Calculated properties

- PdPt2P6 (space group P2_1/c, monoclinic): GLLB-SC theoretical Eg,dir − Eg (GLLB-SC) 0.17 eV